Simulation summary

Crystal, Symmetry, System, Method, Remark, Surface formation energy [J/m²]
Pt2Ga3 (02-21) surface, "P-3m1, No. 164", -, r²SCAN, -, 1.00
PtSbAs (1 0 0) surface, "Pnma, No. 62", -, r²SCAN, -, 0.88
ScHf2ZrN5 (0 1 2) surface, "Cmcm, No. 63", -, r²SCAN, -, 1.84
Si33C31 (1 1 1) surface, "P-43m, No. 215", -, r²SCAN, may be polar, 3.56
Mo3NiGe3Si (11-23) surface, "R3, No. 146", without spin polarization, r²SCAN, -, 1.68
MnSbS2Br (0 0 1) surface, "C2/m, No. 12", -, r2SCAN+U+rVV10, -, 0.32
Y8Al3AsO19 (0 0 1) surface, "P21, No. 4", differently terminated, r²SCAN, may be polar, 1.33
TiPd8 (2 1 1) surface, "I4/mmm, No. 139", -, r²SCAN, -, 1.84
Ta2Co3Ga (11-21) surface, "P63/mmc, No. 194", -, r²SCAN, -, 2.68
Ir3PdSi2, P-4m2, (110) surface, r²SCAN, -, 2.23
Ac3Os4Ge13, I-4m2, (101) surface, r²SCAN, -, 0.88
Ni25Si9, P-3, "(20-21) surface, no spin", r²SCAN, -, 2.32
RbGa4O(OH)3F8 (2 1 1) surface, "P1, No. 1", -, r²SCAN, -, 0.47
La10C2O3N5 (0 0 1) surface, "C2/m, No. 12", -, r2SCAN+rVV10, -, 1.05
Cu2CdGe3S8, P1, "(1-10) surface, another cut", r²SCAN, may be polar, 0.42
Ru2Ir3B3 (0001) surface, "P63/mmc, No. 194", -, r²SCAN, -, 2.59